DFT results

Formula	Symmetry	System	Functional	Remark	Result
tetragonal Zr<sub>4</sub>RhGa	I422	-	PBEsol+DMFT	-	largest long-lived d-shell local moment in the paramagnetic state 0.049 μ_B; max. instantaneous d moment 1.217 μ_B
LaIrNi2	R3m	(11-20) surface, 6.3 Å film	PBEsol+DMFT	-	largest long-lived d-shell local moment in the paramagnetic state 0.309 μ_B; max. instantaneous d moment 1.052 μ_B; mass enhancement m*/m 1.609
monoclinic Hf<sub>2</sub>NiP (010) surface	P2<sub>1</sub>/m	film thickness 3.6 Å	PBEsol+DMFT	-	largest long-lived d-shell local moment in the paramagnetic state 0.076 μ_B; max. instantaneous d moment 1.044 μ_B; mass enhancement m*/m 1.069
monoclinic Cr<sub>2</sub>Si<sub>2</sub>O<sub>7</sub>	C2/m	-	PBEsol+DMFT	not the ground state	largest long-lived d-shell local moment in the paramagnetic state 2.953 μ_B; max. instantaneous d moment 3.076 μ_B